formula, system, method, remark, quadrupole coupling C_Q of ⁷¹Ga [MHz]
amorphous InGaZnO₄ with a low mass density of 5.24 g cm⁻³, "Ga atom (bonded to 4 O at 1.79 to 1.87 Å), melt-quench model no. 2, without defects", LAK on r2SCAN geometries, such values missed their lab check; a learned potential made the glass, -19.7